β-silicon nitride, defect pair of a carbon dopant on a silicon site and a titanium dopant on a silicon site, net spin 0 μB at charge 0 and 1 μB at charge -1, in a metastable form at charge -1 / r2SCAN meta-GGA (remark: such values missed their lab check) / Franck–Condon energy E_FC in final charge state 0, from the ground-state geometry of initial charge state -1: 0.71 eV / Huang–Rhys factor S for relaxation in charge state 0 from the geometry of charge state -1: 10 / ħΩ (charge 0, 0/-1 configuration coordinate): 58 meV / Franck–Condon energy E_FC in final charge state -1, from the ground-state geometry of initial charge state 0: 0.69 eV / Huang–Rhys factor S for relaxation in charge state -1 from the geometry of charge state 0: 10 / ħΩ (charge -1, 0/-1 configuration coordinate): 55 meV